Computed values

K4Re2OCl10 [Fmmm, orthorhombic] / HSE (remark: not the ground state; doubtful: differences from other cells or methods may come from unequal k-meshes, smearings or other settings) / maximum local spin moment: 0.497 μ_B
Hf2VSnSe8 [P2/m, monoclinic], two-dimensional crystal, thickness 1 layer / HSE06+D3(BJ) (remark: not the ground state) / maximum local spin moment: 1.142 μ_B
geikielite (MgTiO3) [R-3], Ru substituting for Ti, 1 in 14 / r²SCAN (remark: doubtful) / maximum local spin moment: 1.302 μ_B
Ra2LaOsO6 [Fm-3m] / HSE (remark: not the ground state) / maximum local spin moment: 1.703 μ_B
NiS6F2 [C2/m, monoclinic], two-dimensional crystal, thickness 1 layer / r2SCAN+rVV10 (remark: not the ground state) / maximum local spin moment: 1.632 μ_B
RbGeSbBr6 [P312], neutral Li interstitial, 27-atom cell / r²SCAN (remark: doubtful: the cell's symmetry or starting geometry may have kept it from a lower structure) / maximum local spin moment: 0.454 μ_B
K2NaCrH6 [Fm-3m] / GAM / maximum local spin moment: 3.134 μ_B
Na2UO3 [C2/m], (010) surface, 5.1 Å film / optB86b-vdW+U+SOC / maximum local spin moment: 1.446 μ_B / largest orbital moment magnitude on any atom: 1.448 μ_B
BaMnP2S8 [P-3], (11-20) surface, 8.7 Å film / HSEsol / maximum local spin moment: 4.070 μ_B
(100) UCu2Si2 surface [I4/mmm, tetragonal], film 7.8 angstroms in thickness / DFT-LDA (remark: doubtful: the result may have an error that comes from the set-up or the analysis) / maximum local spin moment: 2.290 μ_B
Ba2UNiO6 [Fm-3m, cubic] / PBEsol+SOC / maximum local spin moment: 1.445 μ_B / largest orbital moment magnitude on any atom: 0.193 μ_B
V4MnIr5 [P4/mmm, tetragonal] / PBEsol+SOC (remark: doubtful) / maximum local spin moment: 1.057 μ_B
Cs2CuMnCl6 [I4/mmm, tetragonal] / LDA+U / maximum local spin moment: 4.339 μ_B
ilmenite-type ZnGeO3 [R-3, rhombohedral], Zn-site Cr, on 1 of 8 sublattice sites / r2SCAN+rVV10 / maximum local spin moment: 3.222 μ_B
zircon-type TmVO4 / PBEsol+SOC / maximum local spin moment: 1.682 μ_B / largest orbital moment magnitude on any atom: 2.836 μ_B
VNbO4 [P2/c], (001) surface, 5.0 Å film / v2-sregTM / maximum local spin moment: 1.725 μ_B
BaMoF6 [R-3m] / BEEF-vdW / maximum local spin moment: 1.715 μ_B
CuZnP2O7 [C2, monoclinic] / r²SCAN / maximum local spin moment: 0.740 μ_B
GdPdSn [P-62m] / GGA-PBEsol / maximum local spin moment: 7.002 μ_B
BaRuTeO6 [P312, trigonal] / HSE / maximum local spin moment: 1.330 μ_B
(100) IrF4 surface [Fdd2, orthorhombic], film 9.4 angstroms in thickness / GGA-PBEsol (remark: doubtful) / maximum local spin moment: 1.322 μ_B / average DOS within approximately ±0.2 eV of the Fermi level: 0.760 states/eV per atom / spin polarisation of the electronic states near the Fermi level: -18.15 %
(11-20) CoAg3Al3 surface [R3m, rhombohedral], film 4.3 angstroms in thickness / GGA-PBEsol / maximum local spin moment: 1.525 μ_B
BaMoO3 [R-3m], neutral Mo vacancy (site 1 of 2), 30-atom cell / HSE / maximum local spin moment: 1.168 μ_B
(11-20) PbMn2Cl6 surface [P-31m, trigonal], film 9.7 angstroms in thickness / GGA-PBEsol / maximum local spin moment: 4.419 μ_B